Crystal & Symmetry & Functional & Result & measured \\
\hline
GeNTi$_{3}$ & Cmcm & DFT-r2SCAN & rigidity modulus 107 GPa; Young's modulus of elasticity 267 GPa & - \\
O$_{6}$PbTaTlZr & Pmn2$_{1}$ & DFT-r2SCAN & ΔH$_{f}$ -2.59 eV atom⁻¹ & - \\
BeSc$_{2}$Se$_{4}$ & Pnma & DFT-r2SCAN & atomic volume 22.6 Å3/atom & - \\
SiAs & P21/m & DFT-r2SCAN & calculated density 3.44 g/cm³; energy relative to the most stable decomposition products 39 meV per atom; cohesive energy of the solid 3.85 eV atom⁻¹ & SiAs (C2/m): density 3.76 g/cm³ \\